Within transition-state theory on optB88-vdW//r²SCAN+rVV10, the reaction N-H* + MoCl5 → N-MoCl4* + HCl at a full inhibitor layer of 2,2,6,6-tetramethyl-3,5-heptanedione (enol) (bound by Hthd + NH2* → C11H19O2* + NH3; 1.7 per nm²), less one molecule per cell, on amorphous Si3N4 with 4.3 NH2 and 4.3 NH per nm² (1.16 nm² cell, gas at 10 Pa) (remark: not checked against measurements; an unconfirmed saddle; its edge-sharing tetrahedra may be unusually reactive; one patch of a glass that a learned potential made; the adsorbed precursor is ionized, so this holds only at about one per cell; the reference layer relaxed to a lower form; the slab has a lower form; with estimated vibrations) is found to have a log10 of the net rate per site in s⁻¹ at 250 °C, for this reaction in the absence of competing ones of 4.1, a log10 of the net rate per site in s⁻¹ at 400 °C, for this reaction in the absence of competing ones of 4.1 and a log10 of the net rate per site in s⁻¹ at 550 °C, for this reaction in the absence of competing ones of 3.8.
Within transition-state theory on ωB97M-V//r²SCAN+rVV10, the reaction RuCpEt(CO)2 → Ru(C5H5)Et(CO)* + CO (RuCpEt(CO)2 = dicarbonyl(cyclopentadienyl)(ethyl)ruthenium) on AlN(0001) with 3/4 ML NH$_{2}$ and 1/4 ML NH$_{3}$ on the top-layer Al atoms (1.00 nm² cell, gas at 10 Pa) (remark: r2SCAN+rVV10 missed its lab check on sticking probabilities; a lower path may exist; the polar slab has an unscreened field) is found to have a log10 of the net rate per site in s⁻¹ at 150 °C, for this reaction in the absence of competing ones of -15.2, a log10 of the net rate per site in s⁻¹ at 250 °C, for this reaction in the absence of competing ones of -12.3, a log10 of the net rate per site in s⁻¹ at 350 °C, for this reaction in the absence of competing ones of -10.3 and a log10 of the net rate per site in s⁻¹ at 450 °C, for this reaction in the absence of competing ones of -8.9.
The reaction O-H* + MoCl5 → O-MoCl4* + HCl at a full inhibitor layer of pivalic acid (bound by tBuCOOH + OH* → C5H9O2* + H2O; 3.6 per nm²), less one molecule per cell, on amorphous Al$_{2}$O$_{3}$ film surface with an areal OH density of 7.2/nm² (1.11 nm² cell, gas at 10 Pa) was studied in transition-state theory on HSE06-D3(BJ)//r²SCAN+rVV10 (remark: not checked against measurements; from a constrained structure, not a true saddle; one patch of a glass that a learned potential made; the slab has a lower form; the true top may be higher; with estimated vibrations), where its log10 of the net rate per site in s⁻¹ at 250 °C, for this reaction in the absence of competing ones equals -4.8, its log10 of the net rate per site in s⁻¹ at 400 °C, for this reaction in the absence of competing ones equals -4.2 and its log10 of the net rate per site in s⁻¹ at 550 °C, for this reaction in the absence of competing ones equals -3.9.
The reaction [CH2O]* + Mo(cht)(CO)3 → [CH2O]Mo(cht)(CO)2* + CO (Mo(cht)(CO)3 = tricarbonyl(cycloheptatriene)molybdenum) at a full inhibitor layer of trimethoxy(propyl)silane (bound by Si(nPr)(OMe)3 → SiC5H13O2* + CH2O* + ½ H2; 2.0 per nm²) on clean W(110) (1.48 nm² cell, gas at 10 Pa) was studied in transition-state theory on r²SCAN+rVV10 (remark: not checked against measurements; from a constrained structure, not a true saddle; the constraint may raise the top; the separated products may be too high; with estimated vibrations), where its log10 of the net rate per site in s⁻¹ at 150 °C, for this reaction in the absence of competing ones equals -20.8, its log10 of the net rate per site in s⁻¹ at 250 °C, for this reaction in the absence of competing ones equals -17.7 and its log10 of the net rate per site in s⁻¹ at 350 °C, for this reaction in the absence of competing ones equals -15.6.
The reaction Mo(CO)6 → Mo(CO)5* + CO* on bare Pt(111) (1.07 nm² cell, gas at 10 Pa) was studied in transition-state theory on optB88-vdW//r²SCAN+rVV10 (remark: r2SCAN+rVV10 missed its lab check on sticking probabilities; a lower, reacted state exists; its electronic state is in doubt), where its log10 of the net rate per site in s⁻¹ at 150 °C, for this reaction in the absence of competing ones equals 4.2, its log10 of the net rate per site in s⁻¹ at 250 °C, for this reaction in the absence of competing ones equals 4.2, its log10 of the net rate per site in s⁻¹ at 350 °C, for this reaction in the absence of competing ones equals 4.1 and its log10 of the net rate per site in s⁻¹ at 450 °C, for this reaction in the absence of competing ones equals 4.1.
The reaction O-H* + HfCl4 → O-HfCl3* + HCl at a full inhibitor layer of 3-hexyne (bound by hexyne + H* → C6H11*; 2.5 per nm²), less one molecule per cell, on amorphous HfO$_{2}$ film surface with an areal OH density of 6.7/nm² (1.19 nm² cell, gas at 10 Pa) was studied in transition-state theory on optB88-vdW//r²SCAN+rVV10 (remark: not checked against measurements; one patch of a glass that a learned potential made; with estimated vibrations), where its log10 of the net rate per site in s⁻¹ at 150 °C, for this reaction in the absence of competing ones equals 4.2, its log10 of the net rate per site in s⁻¹ at 250 °C, for this reaction in the absence of competing ones equals 4.1 and its log10 of the net rate per site in s⁻¹ at 350 °C, for this reaction in the absence of competing ones equals 4.1.
Within transition-state theory on r²SCAN+rVV10, the reaction CoCp(CO)2 → Co(C5H5)(CO)* + CO (CoCp(CO)2 = dicarbonyl(cyclopentadienyl)cobalt) on Cu$_{2}$O(100) model of the Cu native oxide, with 5.6 bridging OH sites per nm² (1.43 nm² cell, gas at 10 Pa) (remark: this method missed its lab check on sticking probabilities; a structure isn't fully relaxed) is found to have a log10 of the net rate per site in s⁻¹ at 150 °C, for this reaction in the absence of competing ones of -8.3, a log10 of the net rate per site in s⁻¹ at 250 °C, for this reaction in the absence of competing ones of -6.3, a log10 of the net rate per site in s⁻¹ at 350 °C, for this reaction in the absence of competing ones of -4.9 and a log10 of the net rate per site in s⁻¹ at 450 °C, for this reaction in the absence of competing ones of -4.0.
The reaction MoOCl4 → MoOCl3* + Cl* at a full inhibitor layer of (dimethylamino)trimethylsilane (bound by SiMe3(NMe2) → SiC5H14N* + ½ H2; 2.0 per nm²) on clean Mo(110) (1.54 nm² cell, gas at 10 Pa) was studied in transition-state theory on r²SCAN+rVV10 (remark: not checked against measurements; an upper limit; the inhibitors move aside, over an unknown barrier; with estimated vibrations), where its log10 of the net rate per site in s⁻¹ at 250 °C, for this reaction in the absence of competing ones equals 4.2, its log10 of the net rate per site in s⁻¹ at 400 °C, for this reaction in the absence of competing ones equals 4.1 and its log10 of the net rate per site in s⁻¹ at 550 °C, for this reaction in the absence of competing ones equals 4.1.
Within transition-state theory on optB88-vdW//r²SCAN+rVV10, the reaction Mo(cht)(CO)3 → C10H7MoO3* + H* (by C-H scission, with the H going to the surface's N; Mo(cht)(CO)3 = tricarbonyl(cycloheptatriene)molybdenum) on clean TiN(100) (1.16 nm² cell, gas at 10 Pa) (remark: r2SCAN+rVV10 missed its lab check on sticking probabilities; the adsorbed molecule has a nearly broken bond; the product can fall back, so it assumes a further step that takes 1 s; with estimated vibrations) is found to have a log10 of the net rate per site in s⁻¹ at 150 °C, for this reaction in the absence of competing ones of -18.2, a log10 of the net rate per site in s⁻¹ at 250 °C, for this reaction in the absence of competing ones of -14.7, a log10 of the net rate per site in s⁻¹ at 350 °C, for this reaction in the absence of competing ones of -12.3 and a log10 of the net rate per site in s⁻¹ at 450 °C, for this reaction in the absence of competing ones of -11.5.
The reaction O-H* + HfCl4 → O-HfCl3* + HCl at a full inhibitor layer of acetylacetone (enol) (bound by Hacac + OH* → C5H7O2* + H2O; 3.1 per nm²) on amorphous Ta$_{2}$O$_{5}$ film surface with an areal OH density of 4.7/nm² (1.27 nm² cell, gas at 10 Pa) was studied in transition-state theory on r²SCAN+rVV10 (remark: not checked against measurements; one patch of a glass that a learned potential made; the slab has a lower form; with estimated vibrations), where its log10 of the net rate per site in s⁻¹ at 150 °C, for this reaction in the absence of competing ones equals 3.9, its log10 of the net rate per site in s⁻¹ at 250 °C, for this reaction in the absence of competing ones equals 4.1 and its log10 of the net rate per site in s⁻¹ at 350 °C, for this reaction in the absence of competing ones equals 4.1.
Within transition-state theory on rev-vdW-DF2//r²SCAN+rVV10, the reaction O-H* + Ru(EtCp)2 → O-Ru(EtCp)* + EtCpH (Ru(EtCp)2 = bis(ethylcyclopentadienyl)ruthenium) on methylated amorphous SiO$_{2}$ with 2.8 Si-CH$_{3}$/nm² and 1.4 OH/nm² (model of SiOCH) (1.45 nm² cell, gas at 10 Pa) (remark: this method missed its lab check on sticking probabilities; a higher saddle may lie on the way; one patch of a glass that a learned potential made; the product can fall back, so it assumes a further step that takes 1 s; the slab may have a lower form) is found to have a log10 of the net rate per site in s⁻¹ at 150 °C, for this reaction in the absence of competing ones of -17.8, a log10 of the net rate per site in s⁻¹ at 250 °C, for this reaction in the absence of competing ones of -13.6, a log10 of the net rate per site in s⁻¹ at 350 °C, for this reaction in the absence of competing ones of -10.9 and a log10 of the net rate per site in s⁻¹ at 450 °C, for this reaction in the absence of competing ones of -9.3.
Within transition-state theory on r²SCAN+rVV10, the reaction HfCp2Cl2 → C10H9Cl2Hf* + H* (by C-H scission; HfCp2Cl2 = dichlorobis(cyclopentadienyl)hafnium) at a full inhibitor layer of acetic acid (bound by AcOH → C2H3O2* + ½ H2; 7.6 per nm²), less one molecule per cell, on clean Ru(0001) (1.57 nm² cell, gas at 10 Pa) (remark: not checked against measurements; assumes that the H is carried off; with estimated vibrations) is found to have a log10 of the net rate per site in s⁻¹ at 150 °C, for this reaction in the absence of competing ones of -23.7, a log10 of the net rate per site in s⁻¹ at 250 °C, for this reaction in the absence of competing ones of -19.5 and a log10 of the net rate per site in s⁻¹ at 350 °C, for this reaction in the absence of competing ones of -16.6.
The reaction C3H9Si* + H2 → C3H10Si + H* at a full inhibitor layer of (dimethylamino)trimethylsilane (bound by SiMe3(NMe2) + H* → SiC3H9* + C2H7N; 3.4 per nm²) on amorphous TiO$_{2}$ film surface with an areal OH density of 4.1/nm² (1.46 nm² cell, gas at 10 Pa) was studied in transition-state theory on rev-vdW-DF2//r²SCAN+rVV10 (remark: r2SCAN+rVV10 missed its lab check on layers' densities and losses; one patch of a glass that a learned potential made; with estimated vibrations), where its log10 of the net rate per site in s⁻¹ at 150 °C, for this reaction in the absence of competing ones equals -23.2, its log10 of the net rate per site in s⁻¹ at 250 °C, for this reaction in the absence of competing ones equals -18.3, its log10 of the net rate per site in s⁻¹ at 350 °C, for this reaction in the absence of competing ones equals -14.9 and its log10 of the net rate per site in s⁻¹ at 450 °C, for this reaction in the absence of competing ones equals -12.5.